* CsCl-type YSb in Pm3̄m, (2 1 1) surface: r²SCAN+rVV10 E_surf 0.66 J/m²
* alpha-ThSi2-type LaSi₂, (1 0 0) surface: r²SCAN E_surf 1.11 J/m²
* hexagonal Mo1 Ni1 P1 in P6̄2m, (213̄1) surface, spin-restricted: r²SCAN E_surf 2.05 J/m²
* Ir2In3 in P-3m1, (01-11) surface: r²SCAN E_surf 1.08 J/m²